Task: estimate the optB88-vdW result for a neutral Sb-on-Se antisite (3-fold site) in Sb2Se2Te (R3m) (35-atom cell, from the pure elements) (remark: doubtful: it includes the strain energy of another functional's geometry).
Answer: E$_{form}$ 1.12 eV